At the r²SCAN level, a neutral vacant Be site (Va_Be) in wurtzite beryllium oxide (biaxially strained by +2.4% in the (0001) plane, supercell of 36 atoms, beryllium-rich) (remark: doubtful: it includes the strain energy of another functional's geometry) shows an E_f of 9.01 eV. At the PET-MAD-S 1.6 (machine-learned potential) level, neutral H at an interstitial site (H_i) in ScZn12 (space group C2/m, #12) (zinc-rich, 26 atoms/cell) shows an E_f of 0.65 eV. According to r²SCAN, a neutral Ti antisite on the Ta site (Ti_Ta) (site 2 of 2) in Ta3TiC4 (space group Cmmm, #65) (pure-element reservoirs, 32-atom supercell) has an E_f of -0.92 eV. According to PBE, neutral B at an interstitial site (B_i) in C14 HfAl2 (space group P63/mmc, #194) (aluminum-rich, 36 atoms/cell) has an E_f of 2.18 eV. According to PBE, a neutral Ge antisite on the C site (Ge_C) in Ge2Si5C (space group I-4, #82) (pure-element reservoirs, 32-atom supercell) has an E_f of 0.61 eV. According to r²SCAN, a neutral vacant Cu site (Va_Cu) in a sheet of CuCdAsBr (pure-element reservoirs, 36-atom supercell) (remark: doubtful: it includes the strain energy of another functional's geometry) has an E_f of 0.40 eV. According to BLYP, a neutral Si antisite on the Ge site (Si_Ge) in WMoGeSi3 (space group P4mm, #99) (pure-element reservoirs, 24-atom supercell) (remark: doubtful: it includes the strain energy of another functional's geometry) has an E_f of -0.86 eV. At the r²SCAN level, a neutral Al-on-Si antisite (site 1 of 2) in kyanite (Al2SiO5) (space group P-1) (32-atom cell, from the pure elements) shows an E_f of 2.46 eV. At the PBE level, a neutral Ga antisite on the As site (Ga_As) (site 3 of 6) in InGa2As3 (space group P3m1, #156) (pure-element reservoirs, 36-atom supercell) shows an E_f of 1.95 eV. At the PBEsol level, a neutral Cu antisite on the S site (Cu_S) (4-fold site) in CuCrS2 (copper chromium disulfide) (space group R3m, #160) (pure-element reservoirs, 28-atom supercell) shows an E_f of 4.02 eV. According to PBE, neutral O at an interstitial site (O_i) in Ti2CN (space group R-3m, #166) (pure-element reservoirs, 28-atom supercell) has an E_f of 1.70 eV. At the PET-MAD-S 1.6 (machine-learned potential) level, a neutral Nb vacancy in NbRu2Al (space group Fm-3m) (32-atom cell, from the pure elements) shows an E_f of 4.26 eV. According to SevenNet-l3i5 (machine-learned potential), a neutral K vacancy (site 1 of 3) in K3TaNb2O9 (space group P4mm) (30-atom cell, from the pure elements) has an E_f of 4.04 eV. According to PBE, a neutral Mg antisite on the Li site (Mg_Li) in half-Heusler LiMgAs (pure-element reservoirs, 48-atom supercell) has an E_f of 1.39 eV. According to PBE, a neutral vacant Si site (Va_Si) (site 2 of 3) in SiSn (space group P3m1, #156) (silicon-rich, 24 atoms/cell) (remark: doubtful: it includes the strain energy of another functional's geometry) has an E_f of 1.01 eV. At the MACE-MPA-0 (machine-learned potential) level, neutral interstitial Ga (Ga_i) in InGaAs2 (space group Pm, #6) (pure-element reservoirs, 32-atom supercell) shows an E_f of 1.43 eV. According to PET-OMat-S+D3(BJ) (machine-learned potential), a neutral Te vacancy (next to 3 Hg and 1 Zn) in HgZnTe2 (space group R3m) (under +2.4% of biaxial strain in the (0001) plane ({111} on the underlying cubic axes), 28-atom cell, from the pure elements) has an E_f of 1.67 eV. According to PBEsol, a neutral Si vacancy (site 3 of 3) in Si3Ge7 (space group R3m) (40-atom cell, Si-rich) (remark: doubtful) has an E_f of 2.02 eV. According to LDA, a neutral Pt antisite on the Si site (Pt_Si) in TiPtSi (space group Pnma, #62) (pure-element reservoirs, 24-atom supercell) (remark: doubtful: it includes the strain energy of another functional's geometry) has an E_f of 2.01 eV. At the r²SCAN level, a neutral Al-on-Ga antisite in GaAlB4N6 (space group P3m1) (48-atom cell, from the pure elements) (remark: doubtful: it includes the strain energy of another functional's geometry) shows an E_f of -2.32 eV. According to PET-MAD-S 1.6 (machine-learned potential), a neutral Te antisite on the Se site (Te_Se) in PtSeTe (space group P3m1, #156) (pure-element reservoirs, 27-atom supercell) (remark: doubtful: it includes the strain energy of another functional's geometry) has an E_f of 0.21 eV. At the LAK level, a neutral Hf-on-Ti antisite (site 3 of 4) in Hf3TaTi4Si8 (space group Pm) (32-atom cell, from the pure elements) (remark: doubtful: it includes the strain energy of another functional's geometry) shows an E_f of 0.08 eV. According to PET-MAD-S 1.6+D3(BJ) (machine-learned potential), a neutral vacant Se site (Va_Se) (site 1 of 3) in As2Se3 (arsenic triselenide) (space group C2/m, #12) (arsenic-rich, 30 atoms/cell) has an E_f of 1.33 eV. At the r²SCAN+D4 level, a neutral vacant Zn site (Va_Zn) (next to 4 S) in Cd2Zn3S4Se (space group R3m, #160) (pure-element reservoirs, 40-atom supercell) shows an E_f of 4.40 eV.